r2SCAN+rVV10 predicts that CF2 on α-cristobalite SiO2 (101) with 4.9 F per square nanometre (coverage 0.61 per nm², reacted: CF3 (with F from the surface, on Si)) (remark: not checked against measurements; other products may be lower) has an adsorption energy with surface reaction, referenced to the gas-phase molecule (exothermic negative) of -0.87 eV.